Calculated properties

[DD-PBE0] H interstitial in amorphous In-W-Zn-O (In:W:Zn = 3:1:2), N = 155 atoms, sample 6, EF − E_CBM = 0, with respect to ½H2 (remark: a learned potential made the glass; not checked against measurements): E_f at the most stable site (q = +1) = -0.27 eV, formation energy at the energetically preferred site for net charge -1, taking only the hydride form for the -1 state = -0.65 eV
[DD-PBE0] interstitial H in amorphous In-Al-Zn oxide (In:Al:Zn = 3:1:2), 154-atom sample no. 4, Fermi level at the conduction band minimum, against ½H2 (remark: a learned potential made the glass; not checked against measurements; includes a lasting rearrangement of the glass): formation energy of a hydroxyl with two nearby trapped electrons at the most stable site in charge state -1 = -0.45 eV
[HISS] H interstitial in amorphous In-Sn-Zn-O (In:Sn:Zn = 4:1:1), N = 150 atoms, sample 6, EF − E_CBM = 0, with respect to ½H2 (remark: a learned potential made the glass; not checked against measurements): E_f at the most stable site (q = +1) = -1.39 eV, formation energy at the energetically preferred site for net charge -1, taking only the hydride form for the -1 state = 0.97 eV, formation energy of a hydroxyl with two nearby trapped electrons at the most stable site in charge state -1 = 0.09 eV
[DD-PBE0] interstitial hydrogen in amorphous indium silicon oxide (In:Si = 5:1), N = 155 atoms, sample 5, EF − E_CBM = 0, with respect to ½H2 (remark: a learned potential made the glass; not checked against measurements): E_f at the most stable site (q = +1) = -0.78 eV, formation energy at the energetically preferred site for net charge -1, taking only the hydride form for the -1 state = 0.85 eV, formation energy of a hydroxyl with two nearby trapped electrons at the most stable site in charge state -1 = -0.42 eV